Computed values

r2SCAN predicts that Ba2ZnAgPb2 (C2/m) (remark: doubtful: it includes the strain energy of another functional's geometry) has an E_mix (ref. BaZnPb and BaAgPb, both P63/mmc) of -16.42 meV per atom.